CHCHCCCHCHCC* on Al/Ir-terminated IrAl(110)
functional: rev-vdW-DF2
remark: this method missed its lab check
ΔE_f [CH4(g)/H2(g) reference]: 10.15 eV

adsorbate-free Ru(0001), C atom (in C2H6N; bonded to 3 H and N; one of 2 alike) of the adsorbed product of the step SiMe3(NMe2) → SiMe3* + NMe2*, adsorbed at an areal density of 0.99/nm²
functional: r²SCAN ΔSCF on r²SCAN+rVV10 geometries
remark: its lab check passed, but had no case like this; the product may have lower forms
Fermi-referenced C 1s XPS binding energy calibrated to a single measured peak: 285.11 eV